| formula | symmetry | system | theory | remark | result |
|---|---|---|---|---|---|
| (101) surface of α-cristobalite SiO2 with 4.9 Q³ silanols/nm² | - | band of the antisymmetric N-C stretch of CH2 bonded to C and N (mixed with the skeletal bend at CH2 bonded to two C; one mode per cell) at the reacting site after the step O-H* + SiMe3(NC4H8) → O-SiMe2(NC4H8)* + CH4, 1.6 nm² surface cell | rev-vdW-DF2 | not checked against measurements; the product may have lower forms | absolute IR intensity A per cell (E-field perpendicular to the surface) 35 km/mol |
| Pt(111), with a quarter layer of O in fcc hollows (2×2) | - | C atom (in C8H10O2Ru; bonded to O and Ru, and to Pt of the surface; one of 2 alike) of the adsorbed product of the step Ru(dmbd)(CO)3 → Ru(dmbd)(CO)2* + CO* (dmbd = 2,3-dimethylbutadiene), coverage 0.94 per nm² | r2SCAN on r2SCAN+rVV10 geometries | the program warned about the relaxation's electronic state; the product may have lower forms | atoms-in-molecules (AIM) charge on C in the ground state 0.91 e; Q_Bader of C (final state, incl. core-hole charge) 0.21 e; gain in QTAIM electron population of the adsorbate due to the core hole (exaggerates the charge transfer) 1.00; peak-to-peak variation of the initial-state carbon 1s shift among like atoms 0.35 eV |
| conversion of aqueous [Ba(H2O)9]²⁺ to [Ba(H3SiO4)(H2O)8]⁺ by uptake of H3SiO4⁻ and loss of H2O | - | ligand, in any protonation state: silicate | PBE0-D3(BJ)/SMD//B3LYP-D4 with 12 explicit outer waters | the same calculation in ωB97M-V/SMD missed its lab check; the method's mean absolute error on like measurements is 3.3 log units | log K for binding at 25 °C -5.2 |
| monoclinic ZrO2 | P21/c | Tc on Zr's site, charge -1, spin 1, about C1 symmetry, nucleus: O with 1 Tc at 2.00 Å and 2 Zr at 2.06 to 2.10 Å, 2.0 Å from the atom with the most spin | HSE | - | smallest-magnitude principal value of the ¹⁷O hyperfine tensor -1.17 MHz; ¹⁷O A-tensor eigenvalue of intermediate magnitude 5.18 MHz; ¹⁷O A-tensor eigenvalue of largest magnitude -7.63 MHz; A_iso^core(¹⁷O) 2.82 MHz |
| aqueous acid–base equilibrium [ScF3(H2O)3] ⇌ H⁺ + [ScF3(OH)(H2O)2]⁻ | - | - | r2SCAN-D4/SMD//B3LYP-D4 with no outer waters and a literature proton hydration energy | the same calculation in ωB97M-V/SMD missed its lab check; the method's mean absolute error on like measurements is 4.0 log units | acid dissociation exponent at 25 °C 10.3 |
| HfSi2 (hafnium disilicide) | Cmcm | freestanding (110) thin film (t = 1.89 nm), 32 atomic layers, symmetric Si termination, as-cut d12 = 0.38 Å to the subsurface Si layer | r²SCAN | - | electronic density of states at the Fermi energy, N(EF) 0.251 states/(eV atom) |
| Sb-doped InP (F-43m, 6.1×10²⁰ cm⁻³, 3.12% of P sites substituted) | - | non-SOC calculation, ordered array of charge-neutral dopants, undoped r2SCAN+rVV10 cell parameters | TASK on r2SCAN geometries | not checked against measurements | shift of the valence band maximum on doping, referenced to the host atomic cores 0.075 eV; unfolded spectral weight of the valence band maximum 95 %; antimony character of the valence band edge 8.2 %; ΔE_CBM (doped minus undoped, host cores aligned) 0.022 eV; CBM spectral weight 96 %; Sb character of the CBM 0.7 % |
| ordered Hf0.5Zr0.5O2 | Pc | substitutional aluminum impurity at the hafnium site complexed with a substitutional gallium impurity at the hafnium site, polar orthorhombic phase, Hf and Zr in alternate (001) planes, charge -1, spin 1/2, about C1 symmetry, nucleus: Al with 6 O at 1.85 to 2.04 Å, part of the defect, 1.85 Å from the atom with the most spin | DD-PBE0 on HSE06 geometries | this charge is never the stable one | quadrupole coupling constant CQ(²⁷Al) -6.19 MHz; atomic spin population (Voronoi partitioning) -0.009 electrons |
| Pt2Si (diplatinum silicide) | I4/mmm | freestanding (001) thin film (t = 1.89 nm), 13 atomic planes, both outermost planes Si, [110] transport at 300 K | r²SCAN | not checked against measurements | ballistic conductance per unit width 11.1 G₀/nm; ballistic conductance per unit cross-sectional area 0.454 ×10¹⁵ S/m²; specific ballistic conductance (G/A) divided by its bulk value 0.842; fraction of bulk conductivity at the same constant scattering time 0.552 |
| InGaZnO4 (R3m) containing 1.4×10²¹ cm⁻³ of Re_In defects (11.1% of In sites) | - | ordered uncharged dopants in a crystal with separate gallium and zinc layers, r2SCAN-optimized lattice of the undoped material, spin-orbit effects ignored | r²SCAN | not checked against measurements | ratio of doped to pristine band group velocity at the Fermi level, with supercell folding corrected for 0.89; fraction of spectral weight remaining in the unfolded band at the Fermi surface (FS) 88 %; Re band character at EF 7.6 %; contribution of the replaced host atom to the band at the Fermi surface before doping 3.0 % |
| thermal ALD of Cu on Cu(111) from [Cu(iPr-amd)]2, then NH3, then H2 | - | doses: 10 Pa for 2 s then 100 Pa for 10 s then 100 Pa for 10 s, with 5 s purges, iPr-amd: N,N'-diisopropylacetamidinate | a mean-field microkinetic model on rev-vdW-DF2 (worse than guessing on published processes) | this model missed its lab check; the precursor already loosens a ligand as it lands; the model has no sink for the precursor's carbon, so any that stays limits growth; unlimited, CVD-like growth from an endless supply of gas | net Cu atom uptake per ALD cycle at 100 °C 40 atoms/nm²; net Cu atom uptake per ALD cycle at 200 °C 250 atoms/nm²; net Cu atom uptake per ALD cycle at 300 °C 4300 atoms/nm² |
| amorphous phase of In-Ga-Zn-O with 2:3:1 cation stoichiometry | - | In atom (neighbours O at 2.03, 2.11, 2.11 and 2.12 Å; nearest metal Zn at 2.85 Å; 2.0 Å from the defect) at an O vacancy (charge +2; the missing O was bonded to 2 In, 1 Ga and 1 Zn; nearest metals In at 2.0 Å, Zn at 2.0 Å, In at 2.4 Å, Ga at 2.6 Å and Ga at 3.6 Å) | HSE06 ΔSCF on r2SCAN geometries | not checked against measurements; a learned potential made the glass; without the cell's charged background, about 0.2 eV higher per unit of positive charge | XPS chemical shift ΔEb of the In 3d level relative to its mean in the defect-free film 0.77 eV |